{"formula": "cubic In₂Ge₂O₇", "case": "negative charge carriers (e⁻)", "xc": "r2SCAN + spin-orbit coupling", "Seebeck coefficient at 900 K and a carrier concentration of 1e+18 cm⁻³ [μV K⁻¹]": -447, "Seebeck coefficient at 900 K and a carrier concentration of 1e+19 cm⁻³ [μV K⁻¹]": -254, "Seebeck coefficient at 900 K and a carrier concentration of 1e+20 cm⁻³ [μV K⁻¹]": -96}